Simulation summary

Calculations on B2O3 in No. 60 with hybrid DFT (HSE06) yield a theoretical direct band gap of 10.82 eV. Calculations on Ba3Cu2Sn2Se8 in No. 122 with hybrid DFT (HSE06) yield a theoretical direct band gap of 2.14 eV, a density ρ of 5.25 g/cm^3 and an energy above the convex hull of competing phases of 17 meV/atom. With hybrid DFT (HSE06), we obtain for LiMgCdInTe4 in No. 82 a theoretical direct band gap of 2.31 eV, a density ρ of 4.69 g/cm^3 and an energy above the convex hull of competing phases of 2 meV/atom. With hybrid DFT (HSE06), we obtain for TlTaWO6 in Ima2 a theoretical direct band gap of 4.71 eV and a theoretical E_gap with SO coupling of 4.56 eV. With hybrid DFT (HSE06), we obtain for CaAg2GeTe4 in No. 121 a theoretical direct band gap of 1.41 eV. With hybrid DFT (HSE06), we obtain for CuAl2Si2As5 in No. 1 a theoretical direct band gap of 1.89 eV. Calculations on Cs2LuGaO4 in No. 1 with r2SCANh yield a theoretical direct band gap of 3.69 eV, a density ρ of 5.55 g/cm^3 and an energy above the convex hull of competing phases of 39 meV/atom. With hybrid DFT (HSE06), we obtain for Cs4Tl2Ti2O7 in No. 14 a theoretical direct band gap of 3.65 eV and a theoretical E_gap with SO coupling of 3.54 eV. Calculations on Ho2O2(SO4) in No. 15 with hybrid DFT (HSE06) (remark: 4f levels left out) yield a theoretical direct band gap of 7.21 eV. Calculations on LiVCl6 in No. 148 with hybrid DFT (HSE06) yield a theoretical direct band gap of 1.66 eV. With hybrid DFT (HSE06), we obtain for BaZn(CO3)2 in No. 167 a theoretical direct band gap of 5.98 eV, a density ρ of 4.26 g/cm^3 and an energy above the convex hull of competing phases of 29 meV/atom. Calculations on Ag2AuSn5P6 in No. 8 with hybrid DFT (HSE06) yield a theoretical direct band gap of 0.97 eV. Calculations on InWO4 in No. 12 with hybrid DFT (HSE06) yield a theoretical direct band gap of 2.10 eV, a density ρ of 8.45 g/cm^3 and an energy above the convex hull of competing phases of 57 meV/atom. Calculations on TlAlTe2 in No. 122 with HSE06+D3 yield a theoretical direct band gap of 2.33 eV, a theoretical E_gap with SO coupling of 1.67 eV, a density ρ of 6.13 g/cm^3 and an energy above the convex hull of competing phases of 87 meV/atom. With r2SCAN+U, we obtain for Ni3B7O13I in No. 161 a theoretical direct band gap of 3.06 eV. Calculations on CsZnVO4·H2O in No. 1 with DFT (r2SCAN) yield a theoretical direct band gap of 4.14 eV.